Simulation summary

We ran PBEsol+D3(BJ) on the (100) surface of ordered CdSe0.4Te0.6 (Imm2) (6.7-Å-thick slab) and found that its calculated smallest direct gap is 1.613 eV.
When a sheet of 2H-SnS2 (P-3m1) (2 layers) is calculated with r2SCAN+D3(BJ), the CBM effective mass is 0.39 m₀.
We ran PET-OMAD-S (machine-learned potential) on TiIn3 (I4/mmm) and found that its formation enthalpy is -0.11 eV atom⁻¹.
When the (10-11) surface of Zr5C4 (R-3m) (5.7-Å-thick slab) is calculated with PET-OMAD-S (machine-learned potential), the E_surf is 3.01 J/m².
When Hf3Sn2S2Se8 (P-3m1) is calculated with CAM-B3LYP, the calculated largest energy gap near the Fermi level is 3.292 eV and the calculated energy separation between the highest filled and lowest empty states is 3.292 eV.
We ran WC on PbCd3Se2Te2 (Pmm2) and found that its CBM effective mass is 0.21 m₀.
We ran SevenNet-l3i5 (machine-learned potential) on a neutral Cd vacancy (site 4 of 4) in Cd2HgTe3 (P3m1) (36-atom cell, from the pure elements) and found that its ΔEf is 1.47 eV.
We ran rVV10 on CaGe3S4 (Pm) and found that its a is 4.080 Å, its b-axis lattice constant is 3.890 Å, its lattice parameter c is 11.32 Å and its conventional unit-cell parameter β is 91.54 degrees.
When Cd2AlIn3O8 (R-3m) is calculated with PBEsol, the transverse elastic wave velocity in the polycrystal is 2.795 km/s and the Debye temperature from elastic wave velocities is 397.8 K.
When the (10-10) surface of Cd6SSe5 (P31m) (6.4-Å-thick slab) is calculated with HSE06, the calculated bandgap energy is 2.65 eV.
When RuCo4Al5 (P4/mmm) is calculated with PET-OMat-S (machine-learned potential), the lowest zone-centre optic mode frequency (negative when imaginary) is 96.24 cm-1.
When a 2D slab of BiIn2SbTe6 (Pm) (1L nanosheet) is calculated with r2SCAN+D3(BJ) (remark: doubtful), the EA is 4.63 eV.
We ran PBEsol+D3(BJ) on the (100) surface of In2AlAsSb2 (I-4m2) (4.4-Å-thick slab) and found that its EA is 3.73 eV.
When the (110) surface of Sc3Se (I-4) (7.8-Å-thick slab) is calculated with PBEsol, the E_surf is 1.17 J/m².
When Ga5Al3P5As3 (P1) is calculated with r2SCAN, the calculated largest energy gap near the Fermi level is 0.780 eV and the calculated energy separation between the highest filled and lowest empty states is 0.780 eV.
When HfTi2SnS8 (C2/m) is calculated with LDA, the electronic DOS in a window of about ±0.4 eV centered on the Fermi energy is 0.236 states/eV per atom.
We ran HSE06+D3(BJ) on NbV3S8 (Imm2) (remark: doubtful: it includes the strain energy of another functional's geometry) and found that its ΔE_mix vs. P63/mmc NbS2 and P63/mmc VS2 is -1.044 meV per atom.
When the (001) surface of YRuSn2 (Cmcm) (7.4-Å-thick slab) is calculated with MS0 (remark: doubtful: it includes the strain energy of another functional's geometry), the E_surf is 1.32 J/m².
When a neutral O vacancy (next to 1 Hf and 2 Ti) in Hf2TiVO8 (Pmmm) (36-atom cell, from the pure elements) is calculated with PBEsol, the ΔEf is 4.43 eV.
When the (11-20) surface of SrRuOsO6 (P312) (5.3-Å-thick slab) is calculated with HSE06, the calculated smallest direct gap is 1.647 eV and the largest single-site spin moment (m_max) is 0.426 Bohr magnetons.
We ran HSE06 on a slab model of the (110) surface of CrZn4 (slab thickness ca. 13 Å, Miller indices {210} in the underlying cubic lattice, Cd substitution at the outermost Zn positions) and found that its electronic DOS in a window of about ±0.2 eV centered on the Fermi energy is 0.260 states/eV per atom and its spin polarization near the Fermi level is -2.92 %.
We ran r2SCAN+rVV10 on a La substitutional on Hf (LaHf) in CdI2-type HfSe2 (1 out of 9) (remark: doubtful: it includes the strain energy of another functional's geometry) and found that its energy of substitution is 0.41 eV.
When neutral antisite Si on the Cu sublattice (SiCu) in Ba3Cu2Si4 (C2/m) (27-site supercell) is calculated with r2SCAN, the electronic DOS in a window of about ±0.4 eV centered on the Fermi energy is 0.454 states/eV per atom.
We ran PET-OMAD-S (machine-learned potential) on Mg2RuGa (P6_3/mmc) and found that its elastic stiffness c44 is 42.34 GPa, its VRH Poisson's ratio is 0.312, its polycrystalline longitudinal elastic wave velocity vl is 5.155 km/s, its transverse elastic wave velocity in the polycrystal is 2.692 km/s and its Debye temperature from elastic wave velocities is 346.9 K.